{"formula": "aqueous [Au(SO3)(H2O)]⁻", "case": "linear, singlet, ligand bound by 1 S; ligand, in any protonation state: sulfite", "xc": "ωB97M-V/SMD//B3LYP-D4 with no outer waters", "intrinsic atomic orbital partial charge on gold [e]": 0.25, "IAO charge on the SO3 ligand [e]": -1.38, "IAO charge on the water ligand [e]": 0.13, "most positive IAO partial charge among the hydrogen atoms [e]": 0.447}